Calculated properties

We ran r²SCAN on GaAl2Bi3 [P3m1] (on the lattice of GaAl2Sb3) and found that its B$_0$ is 65 GPa.